We ran HSE06 hybrid DFT on W_i in monoclinic hafnium(IV) oxide (remark: a lower state may be missing; spin-orbit coupling matters here, and is left out; less sure for a partly filled d or f shell; the host's gap may be too narrow; this method missed its lab check) and found that its charge-state transition level (5+/4+) referenced to the VBM is 1.87 eV, its charge-state transition level (5+/4+) under the CBM is 3.81 eV, its charge-state transition level (4+/3+) referenced to the VBM is 2.30 eV, its charge-state transition level (4+/3+) under the CBM is 3.38 eV, its charge-state transition level (3+/2+) referenced to the VBM is 3.14 eV and its charge-state transition level (3+/2+) under the CBM is 2.54 eV.
When gaseous Rh(NH2)3 (name: triamidorhodium) is calculated with ωB97M-V//ωB97X-D3(BJ), the ground-state multiplicity is 1.
We ran HSE06 hybrid DFT on an As_C-V_C pair in cubic diamond (carbon) (charge +1, spin 1, about D3d symmetry, nucleus: C with 4 C at 1.51 to 1.56 Å, 1.51 Å from the atom with the most spin, mean of 12 alike) and found that its carbon-13 contact hyperfine coupling is -2.83 MHz, its axial component b of the carbon-13 hyperfine tensor (A∥ = a + 2b) is 0.99 MHz, its N↑ − N↓ in the atom's Voronoi cell is 0.010 electrons, its s-orbital spin population in the atom's PAW sphere is -0.001 electrons and its p-orbital spin population in the atom's PAW sphere is 0.006 electrons.
We ran ωB97X-D3(BJ) on the reactant complex of the gas-phase abstraction TiCpCl3 + SiH3 → TiCpCl2 + SiH3Cl (doublet) and found that its entropy difference ΔS vs. free reactants (298 K, 1 bar) is -130.3 J/(mol K), its sum of Hirshfeld atomic charges Σq over the fragment from reactant 1 is 0.05 e and its net spin population (α − β) on the first reactant moiety is 0.06.
When fluorine diffusing interstitially in cobalt monosilicide (CoSi) (P2_13, cubic) (at the highest saddle for diffusion in three dimensions, F next to 2 Si and 2 Co) is calculated with r2SCAN meta-GGA, the vibrational quantum of F for the lower of two modes orthogonal to the reaction coordinate (rigid host) is 45 meV and the higher vibrational energy ħω of F perpendicular to the migration path (host atoms fixed) is 51 meV.
When the gas-phase reaction As(NMe2)3 + HF → AsF(NMe2)2 + HNMe2 is calculated with CCSD(T)//PBE0-D3(BJ) (remark: not checked against measurements; the reactants first form a complex; the barrier from the reactants' complex may be much higher), the enthalpy of activation at 298 K (one step, relative to separated reactants) is 10.0 kJ mol⁻¹.
We ran r²SCAN ΔSCF on r²SCAN+rVV10 geometries on a surface Mo atom (bonded to 10 Mo, and to Cl of the adsorbate; level with the adsorbate-free surface's top heavy atom; one of 8 alike) beside the adsorbed product of the step MoCl3* → MoCl2* + Cl* (earlier: MoCl5 dissociates at its bond to Cl, then the fragment gives Cl to the face) on bare Mo(110) (coverage 0.89 per nm²) (remark: its lab check passed, but had no case like this; the product may have lower forms) and found that its Fermi-referenced Mo 3d5/2 XPS binding energy calibrated to a single measured peak is 227.75 eV, its Mo 3d5/2 binding energy shift relative to the substrate peak is -0.15 eV, its Mo 3d5/2 XPS shift due to initial-state effects, measured from the substrate's own peak is 0.00 eV and its final-state contribution to the Mo 3d5/2 core-level shift relative to the substrate peak is -0.15 eV.
We ran r²SCAN+rVV10 on the reaction [C4H9S]* + AlMe2(OiPr) → Me* + [C4H9S]AlMe(OiPr) (AlMe2(OiPr) = isopropoxodimethylaluminium) at a full inhibitor layer of butanethiol (bound by BuSH → C4H9S* + ½ H2; 6.1 per nm²), less one molecule per cell, on bare copper(111) (1.48 nm² cell) (remark: not checked against measurements; the separated products may be too high) and found that its energy of the separated products relative to the separated reactants is 1.02 eV.
When an O atom (bonded to C and Si, and to Al of the surface) of intact adsorbed SiMe3(OMe) on bare α-Al2O3(0001) (coverage 0.73 per nm²) is calculated with r²SCAN ΔSCF on r²SCAN+rVV10 geometries (remark: not checked against measurements; at best metastable, as a reacted form is lower), the core-level O 1s binding-energy shift (relative to O bonded to C and Si in gaseous SiMe3(OMe)) is 1.29 eV, the initial-state part of the O 1s shift (relative to O bonded to C and Si in gaseous SiMe3(OMe)) is 2.31 eV and the final-state (screening) part of the O 1s shift (relative to O bonded to C and Si in gaseous SiMe3(OMe)) is -1.02 eV.
We ran ωB97M-V/SMD//B3LYP-D4 on the oxidative attack of aqueous peroxyacetic acid on the Ge–Si bond of the Ge(OSiH3)2(SiH3)-SiH3 cluster used to model SiGe below its native oxide (3 further explicit waters, etchant at 1 mol/L, multistep oxidation) (remark: this method missed its lab check) and found that its ΔEel(separated reactants → product complex) is -511.7 kJ mol⁻¹.
When CH3CHNCH3* on ScSi(010) (Sc/Si termination, cell with c < a < b) is calculated with detailed balance with unit sticking on rev-vdW-DF2 (remark: this method missed its lab check on binding energies; the program warned about an electronic state), the log10 of the desorption rate constant in s⁻¹ at 200 °C is 0.9, the log10 of the desorption rate constant in s⁻¹ at 300 °C is 3.7 and the log10 of the desorption rate constant in s⁻¹ at 400 °C is 5.7.
When a single Cu adatom on Ta(110) with Zr in a quarter of its top layer is calculated with RPBE (remark: not checked against measurements; the added element's arrangement is assumed), the lowest hopping diffusion barrier is 0.604 eV.